Calculated properties

Within HSE06, a (010) film of SrAu2AgGe (about 9 Å thick ({100} on the underlying tetragonal axes), with Pb for the outermost Ge) is found to have a calculated band gap of 0.00 eV.

hexagonal Sc6RhAs2(10-10) surface (space group P-62m) (film 19.0 angstroms in thickness) was studied in HSE06, where its calculated band gap equals 0.00 eV.

tetragonal VMo4Ir5 (space group P4/mmm) was studied in HISS, where its calculated band gap equals 0.00 eV.

Within r²SCAN+rVV10, the (100) surface of BaScSn (space group P4/nmm) (7.4 Å film) is found to have a calculated band gap of 0.00 eV.

Within HSE06, orthorhombic Y3RhPd2InSn2 (space group Amm2) is found to have a calculated band gap of 0.00 eV.

Within HSE06, rhombohedral In5NP2Sb2(11-20) surface (space group R3m) (film 8.4 angstroms in thickness) is found to have a calculated band gap of 0.96 eV.

Within HSE06, the (010) surface of TlInTiF6 (space group Cm) (6.0 Å film) is found to have a calculated band gap of 4.06 eV.

tetragonal Zr4GeSi(101) surface (space group P4/mcc) (film 6.2 angstroms in thickness) was studied in HSE06, where its calculated band gap equals 0.00 eV.